DFT results

## aqueous species Fe(C2H7O7P2)(H2O)5⁺, octahedral, quintet, ligand bound by 1 phosphoryl O, protonated at alcohol O and phosphoryl O ×3; ligand, in any protonation state: 1-hydroxyethane-1,1-diphosphonate
B3LYP-D4/C-PCM with no outer waters results
highest harmonic wavenumber: 3833 cm-1